DFT results

ordered BiBr$_{0.5}$Cl$_{2.5}$, two-dimensional structure
functional: WC
remark: doubtful: it includes the strain energy of another functional's geometry
energy of mixing from BiBr3 and BiCl3 as such sheets: 0.565 meV/atom

LiCd [R$\bar{3}$m], point defect $\mathrm{In_{Cd}}$, with 25% indium
functional: GGA-PBEsol
lattice constant a: 3.055 Å
lattice constant c: 14.28 Å
mean distance from the doped site to its 12 nearest neighbours: 3.009 Å
change in volume per atom: 3.022 %

Y$_4$Hf$_2$TiSnO$_{14}$ [C2/m]
functional: GGA-PBE
volume: 13.0 Å³/atom

fergusonite YNbO$_4$ (010) [C2/c], 16.4-Å-thick slab
functional: GGA-PBEsol
surface energy: 1.30 J/m2